Calculated properties

Crystal & Space group & System & Method & VBM depth below vacuum [eV] \\
\hline
PbNi$_{2}$V$_{2}$O$_{8}$ (lead nickel vanadate) & I4$_{1}$cd, tetragonal & (100) slab & r2SCAN+U & 6.52 \\
CaC$_{2}$ (calcium carbide) & Pa$\bar{3}$, cubic & (100) slab & DFT (r2SCAN) & 5.56 \\
SnAs (tin arsenide) & C2/m, monoclinic & (20$\bar{1}$) slab & DFT (r2SCAN) & 5.17 \\
(0001)-oriented layered lithium cobalt oxide surface & R$\bar{3}$m, rhombohedral & no spin & r2SCAN+U & 3.17 \\
(010)-oriented V$_{2}$NbBi$_{2}$Cs$_{3}$O$_{12}$ surface & Cc, monoclinic & - & DFT (r2SCAN) & 5.29 \\
CdZnS2 & Pna21 & (120) surface & r2SCAN+rVV10 & 6.19 \\
Ga2Se5 & P21212 & (010) surface & DFT (r2SCAN) & 5.67 \\
(110)-oriented AlBe$_{4}$AsSe$_{4}$ surface & Cmc2$_{1}$, orthorhombic & - & DFT (r2SCAN) & 5.96 \\
SrSn2P2 & R-3m & (0001) surface & r2SCAN+rVV10 & 3.92 \\
Li2MgNb4O8 & P2/m & (001) surface & DFT (r2SCAN) & 1.48 \\
sodium cadmium tin oxide Na$_{2}$Cd$_{3}$SnO$_{6}$ & P3$_{1}$12, trigonal & (11$\bar{2}$4) slab & DFT (r2SCAN) & 5.10 \\
(211)-oriented pyrochlore Ta$_{2}$Hg$_{2}$O$_{7}$ surface & - & - & DFT (r2SCAN) & 7.51 \\
Ca$_{2}$Si (dicalcium silicide) & Fm$\bar{3}$m, cubic & (111) slab & DFT (r2SCAN) & 2.88 \\
sodium actinium sulfide NaAcS$_{2}$ & R$\bar{3}$m, rhombohedral & (0001) slab & r2SCAN+rVV10 & 4.32 \\
manganese scandium gallium sulfide MnScGaS$_{4}$ & Pnma, orthorhombic & (100) slab & DFT (r2SCAN) & 6.26 \\
Re2SeS3 & Imm2 & (110) facet & r2SCAN+rVV10 & 5.06 \\
magnesium tungsten nitride Mg$_{3}$WN$_{4}$ & Pmn2$_{1}$, orthorhombic & (010) slab & DFT (r2SCAN) & 4.78 \\
(11$\bar{2}$0)-oriented SnInSiAs surface & R3m, rhombohedral & - & r2SCAN+rVV10 & 4.91 \\
(010)-oriented GaLiGe$_{2}$N$_{4}$ surface & Pc, monoclinic & - & DFT (r2SCAN) & 5.28 \\
Sn4O7 & P42/m & (100) surface & DFT (r2SCAN) & 6.11 \\
lithium silver cobalt oxide LiAgCo$_{2}$O$_{4}$ & P6$_{3}$/mmc, hexagonal & (0001) slab, no spin & r2SCAN+U & 3.13 \\
potassium sodium indium oxide KNa$_{9}$In$_{2}$O$_{8}$ & Pnma, orthorhombic & (010) slab & DFT (r2SCAN) & 3.40 \\
(100)-oriented BeSi$_{4}$S$_{9}$ surface & P4$_{2}$/mnm, tetragonal & - & DFT (r2SCAN) & 6.39 \\
Ge3SiO8 & C2/m & (20-1) surface & DFT (r2SCAN) & 8.18 \\
pseudowollastonite (calcium metasilicate) & C2/c, monoclinic & (112) slab & DFT (r2SCAN) & 6.23 \\
thorium copper phosphide ThCu$_{2}$P$_{2}$ & P$\bar{3}$m1, trigonal & (0001) slab & r2SCAN+rVV10 & 4.55 \\
(100)-oriented CdSbAs surface & Pna2$_{1}$, orthorhombic & - & DFT (r2SCAN) & 4.70 \\
(100)-oriented AgSi$_{2}$As$_{3}$ surface & Cmc2$_{1}$, orthorhombic & - & r2SCAN+rVV10 & 5.21 \\
BaTe2O6 & Cmcm & (110) surface & r2SCAN+rVV10 & 6.11 \\
(001)-oriented Zn$_{2}$HgTe$_{2}$I$_{2}$ surface & P$\bar{4}$m2, tetragonal & - & r2SCAN+rVV10 & 5.84 \\
(100)-oriented Zn$_{2}$Ba$_{2}$ClF$_{7}$ surface & P2$_{1}$/m, monoclinic & - & DFT (r2SCAN) & 6.87 \\
LiGaGeSe4 & I-4 & (100) surface & r2SCAN+rVV10 & 5.93 \\